Computed values

[DFT-r2SCAN] monoclinic Co3Lu2Si5 (C2/c): heat of formation = -0.7 eV/atom
[DFT-r2SCAN] monoclinic Hf4NiS8 (C2/m): heat of formation = -1.6 eV/atom
[DFT-r2SCAN] monoclinic BiCeLi2S4 (P2/m): heat of formation = -1.5 eV/atom
[r2SCAN+rVV10] monoclinic Y2CeTl3Se6 (C2/m): heat of formation = -1.6 eV/atom
[DFT-r2SCAN] tetragonal Ga4AuNi (P4/mmm): heat of formation = -0.3 eV/atom
[r2SCAN+rVV10] triclinic Bi5SrO9 (P1): heat of formation = -1.5 eV/atom
[DFT-r2SCAN] tetragonal InHfCo2 (P4/mmm): heat of formation = -0.2 eV/atom
[DFT-r2SCAN] monoclinic Er2DyNa3S6 (C2/m): heat of formation = -2.2 eV/atom
[DFT-r2SCAN] CsNaNpF6 (P-31c): heat of formation = -3.6 eV/atom
[DFT-r2SCAN] cubic YRbFr2F6 (Fm-3m): heat of formation = -3.5 eV/atom
[r2SCAN+U] ilinskite (NaCu5O8Se2Cl3): heat of formation = -1.0 eV/atom
[r2SCAN+rVV10] monoclinic Y2ErRb3S6 (C2/m): heat of formation = -2.2 eV/atom